DFT results

V_O + N near the interface of a-HfO2 on a-InGa3Zn2O8, 0.2 Å into the a-HfO2 from interface 1 by HISS (remark: one site in one model; a metastable level in HSE06; includes a wider rearrangement of the stack; the same calculation in HSE06 missed its lab check) -> thermodynamic transition level ε(0/-1) relative to the valence band maximum of amorphous InGa3Zn2O8 2.76 eV
extra H atom at an interstitial site near the amorphous Al2O3/amorphous InGa3Zn2O8 interface, z = 2.6 Å into a-Al2O3 (z = 0 at interface 1), nearest bonded atoms 1 O at q = +1 and 1 Al at q = -1 by TASK (remark: one site in one model; one charge is only metastable; the same calculation in HSE06 missed its lab check) -> thermodynamic transition level ε(+1/0) relative to the valence band maximum of amorphous InGa3Zn2O8 5.24 eV, thermodynamic transition level ε(+1/-1) relative to the valence band maximum of amorphous InGa3Zn2O8 3.29 eV